With HSE06, we obtain for a magnesium–magnesium defect pair (Mg$_\text{Si}$–Mg$_\text{Si}$) in 4H-silicon carbide (4H polytype, charge -1, spin 3/2, on the hexagonal site of Si and the quasi-cubic site of Si, about C1 symmetry, nucleus: Si with 4 C at 1.81 to 1.89 Å, 3.89 Å from the atom with the most spin) (remark: the isotropic part lacks core polarization) a principal ²⁹Si hyperfine value (smallest in size) of 10.4 MHz, a principal ²⁹Si hyperfine value (middle in size) of 11.6 MHz and a principal ²⁹Si hyperfine value (largest in size) of 11.9 MHz.